DFT results

At the DFT-r2SCAN level, LaPdZn$_{3}$ in P6$_{3}$/mmc shows a R at λ = 450 nm of 56 %, a R at λ = 550 nm of 58 %, a R at λ = 633 nm of 62 % and a R at λ = 650 nm of 61 %. At the DFT-r2SCAN level, HfZrSn4 in Amm2 shows a R at λ = 450 nm of 55 %, a R at λ = 550 nm of 55 %, a R at λ = 633 nm of 55 % and a R at λ = 650 nm of 56 %. At the DFT-r2SCAN level, Ni$_{2}$PdSi in Cmcm shows a R at λ = 450 nm of 50 %, a R at λ = 550 nm of 55 %, a R at λ = 633 nm of 58 % and a R at λ = 650 nm of 58 %. According to DFT-r2SCAN, IrPdGe$_{2}$ in Pmc2$_{1}$ has a R at λ = 450 nm of 50 %, a R at λ = 550 nm of 51 %, a R at λ = 633 nm of 50 % and a R at λ = 650 nm of 50 %.